DFT results

r2SCAN+U predicts that Na3Mn2PuO6 (C2/m) has an O 2p orbital occupancy per atom of 5.0 and a VBM-referenced center of mass of the occupied O 2p partial DOS of -3.26 eV. r2SCAN meta-GGA predicts that ScCo4Zn (F-43m) has a Sc 3d orbital occupancy per atom of 2.1, a centroid of the occupied Sc 3d PDOS (EF = 0) of -2.40 eV, a Co 3d orbital occupancy per atom of 7.8, a centroid of the occupied Co 3d PDOS (EF = 0) of -2.77 eV, a Zn 3d orbital occupancy per atom of 10 and a centroid of the occupied Zn 3d PDOS (EF = 0) of -7.39 eV. r2SCAN+U predicts that AgFeF5 (C2/c) has an Ag 4d orbital occupancy per atom of 9.3, a VBM-referenced center of mass of the occupied Ag 4d partial DOS of -1.98 eV, a Fe 3d orbital occupancy per atom of 5.5, a VBM-referenced center of mass of the occupied Fe 3d partial DOS of -5.65 eV, a F 2p orbital occupancy per atom of 5.7 and a VBM-referenced center of mass of the occupied F 2p partial DOS of -2.86 eV. r2SCAN meta-GGA predicts that V5Mn3 (P4/mmm) has a V 3d orbital occupancy per atom of 4.0, a centroid of the occupied V 3d PDOS (EF = 0) of -1.78 eV, a Mn 3d orbital occupancy per atom of 5.9 and a centroid of the occupied Mn 3d PDOS (EF = 0) of -2.20 eV. r2SCAN meta-GGA predicts that Sc5Sb2As (Pnma) has an As 4s orbital occupancy per atom of 1.6, a centroid of the occupied As 4s PDOS (EF = 0) of -11.64 eV, an As 4p orbital occupancy per atom of 4.1 and a centroid of the occupied As 4p PDOS (EF = 0) of -3.59 eV. r2SCAN meta-GGA gives Na2PdS8O26 (P2_1/c) a Pd 4d orbital occupancy per atom of 8.5, a VBM-referenced center of mass of the occupied Pd 4d partial DOS of -1.17 eV, a S 3p orbital occupancy per atom of 1.2, a VBM-referenced center of mass of the occupied S 3p partial DOS of -6.85 eV, an O 2p orbital occupancy per atom of 4.6 and a VBM-referenced center of mass of the occupied O 2p partial DOS of -4.00 eV. r2SCAN meta-GGA predicts that K3LuSb2O6 (P-3m1) has a K 3p orbital occupancy per atom of 6.0, a VBM-referenced center of mass of the occupied K 3p partial DOS of -12.47 eV, a Lu 5d orbital occupancy per atom of 1.3, a VBM-referenced center of mass of the occupied Lu 5d partial DOS of -2.79 eV, a Lu 4f orbital occupancy per atom of 14 and a VBM-referenced center of mass of the occupied Lu 4f partial DOS of -2.07 eV. r2SCAN+U predicts that Ca2AlMoO6 (P2_1/c) has an Al 3p orbital occupancy per atom of 0.7, a VBM-referenced center of mass of the occupied Al 3p partial DOS of -5.56 eV, a Mo 4d orbital occupancy per atom of 3.6, a VBM-referenced center of mass of the occupied Mo 4d partial DOS of -5.13 eV, an O 2p orbital occupancy per atom of 5.1 and a VBM-referenced center of mass of the occupied O 2p partial DOS of -3.83 eV. r2SCAN meta-GGA predicts that rock salt lithium chloride has a Cl 3p orbital occupancy per atom of 5.8 and a VBM-referenced center of mass of the occupied Cl 3p partial DOS of -1.26 eV. r2SCAN+rVV10 predicts that C17H15BrO4 (Pc) has a C 2p orbital occupancy per atom of 2.7, a VBM-referenced center of mass of the occupied C 2p partial DOS of -4.96 eV, a H 1s orbital occupancy per atom of 0.7, a VBM-referenced center of mass of the occupied H 1s partial DOS of -5.28 eV, an O 2p orbital occupancy per atom of 4.4 and a VBM-referenced center of mass of the occupied O 2p partial DOS of -4.32 eV. r2SCAN+U+rVV10 gives Rb3TiCl4F2 (I4/mmm) a F 2p orbital occupancy per atom of 5.6 and a VBM-referenced center of mass of the occupied F 2p partial DOS of -4.81 eV. r2SCAN+rVV10 gives ordered Cs0.5Li0.5ZnBr3 (C2/c) a Cs 5p orbital occupancy per atom of 6.0, a VBM-referenced center of mass of the occupied Cs 5p partial DOS of -6.36 eV, a Zn 3d orbital occupancy per atom of 10, a VBM-referenced center of mass of the occupied Zn 3d partial DOS of -5.42 eV, a Br 4p orbital occupancy per atom of 5.7 and a VBM-referenced center of mass of the occupied Br 4p partial DOS of -1.27 eV. r2SCAN+rVV10 gives Ba2Po3 (P-1) a Ba 5p orbital occupancy per atom of 6.0, a VBM-referenced center of mass of the occupied Ba 5p partial DOS of -13.65 eV, a Po 6p orbital occupancy per atom of 4.9 and a VBM-referenced center of mass of the occupied Po 6p partial DOS of -1.85 eV. r2SCAN+rVV10 gives K2AgRuBr6 (R-3m) a K 3p orbital occupancy per atom of 6.0, a VBM-referenced center of mass of the occupied K 3p partial DOS of -13.62 eV, an Ag 4d orbital occupancy per atom of 9.9, a VBM-referenced center of mass of the occupied Ag 4d partial DOS of -3.07 eV, a Ru 4d orbital occupancy per atom of 6.8 and a VBM-referenced center of mass of the occupied Ru 4d partial DOS of -2.12 eV. r2SCAN+U predicts that CaVP4O12 (C2/c) has a V 3d orbital occupancy per atom of 3.4, a VBM-referenced center of mass of the occupied V 3d partial DOS of -0.87 eV, a P 3p orbital occupancy per atom of 0.9, a VBM-referenced center of mass of the occupied P 3p partial DOS of -8.07 eV, an O 2p orbital occupancy per atom of 4.7 and a VBM-referenced center of mass of the occupied O 2p partial DOS of -5.98 eV. r2SCAN+U+rVV10 gives VF3·3H2O (R3m) a F 2p orbital occupancy per atom of 5.6 and a VBM-referenced center of mass of the occupied F 2p partial DOS of -4.27 eV. r2SCAN+rVV10 predicts that Y4Sb2AsTe (P2/m) has an Y 4d orbital occupancy per atom of 2.0, a Sb 5s orbital occupancy per atom of 1.5, a centroid of the occupied Sb 5s PDOS (EF = 0) of -9.69 eV, a Sb 5p orbital occupancy per atom of 3.9, a centroid of the occupied Sb 5p PDOS (EF = 0) of -2.77 eV and an As 4s orbital occupancy per atom of 1.5. r2SCAN meta-GGA predicts that Sr2AcPaO6 (P21/c) has a Pa 5f orbital occupancy per atom of 1.5, a VBM-referenced center of mass of the occupied Pa 5f partial DOS of -1.32 eV, an O 2p orbital occupancy per atom of 4.9 and a VBM-referenced center of mass of the occupied O 2p partial DOS of -1.51 eV. r2SCAN meta-GGA predicts that La2MnNiSi4 (Amm2) has a La 5d orbital occupancy per atom of 2.4, a centroid of the occupied La 5d PDOS (EF = 0) of -2.71 eV, a La 4f orbital occupancy per atom of 0.2, a centroid of the occupied La 4f PDOS (EF = 0) of -1.92 eV, a Mn 3d orbital occupancy per atom of 5.6 and a centroid of the occupied Mn 3d PDOS (EF = 0) of -2.95 eV. r2SCAN meta-GGA gives Zr2TiPd3 (Cmmm) a Zr 4d orbital occupancy per atom of 3.0, a centroid of the occupied Zr 4d PDOS (EF = 0) of -2.14 eV, a Ti 3d orbital occupancy per atom of 2.7, a centroid of the occupied Ti 3d PDOS (EF = 0) of -2.39 eV, a Pd 4d orbital occupancy per atom of 9.2 and a centroid of the occupied Pd 4d PDOS (EF = 0) of -3.90 eV. r2SCAN+rVV10 predicts that YScBrCl2 (C2/m) has a Cl 3p orbital occupancy per atom of 5.4 and a VBM-referenced center of mass of the occupied Cl 3p partial DOS of -5.35 eV. r2SCAN meta-GGA predicts that HfPdCuAl (F-43m) has a Hf 5d orbital occupancy per atom of 3.2, a centroid of the occupied Hf 5d PDOS (EF = 0) of -2.78 eV, a Pd 4d orbital occupancy per atom of 9.2, a centroid of the occupied Pd 4d PDOS (EF = 0) of -4.03 eV, a Cu 3d orbital occupancy per atom of 9.7 and a centroid of the occupied Cu 3d PDOS (EF = 0) of -3.46 eV. r2SCAN meta-GGA gives Fe6Pd12Au (R-3) a Fe 3d orbital occupancy per atom of 6.4, a centroid of the occupied Fe 3d PDOS (EF = 0) of -3.60 eV, a Pd 4d orbital occupancy per atom of 9.3, a centroid of the occupied Pd 4d PDOS (EF = 0) of -3.10 eV, an Au 5d orbital occupancy per atom of 9.7 and a centroid of the occupied Au 5d PDOS (EF = 0) of -4.42 eV. r2SCAN+rVV10 gives C14H10BrN3 (Cc) a Br 4p orbital occupancy per atom of 5.0 and a VBM-referenced center of mass of the occupied Br 4p partial DOS of -3.27 eV.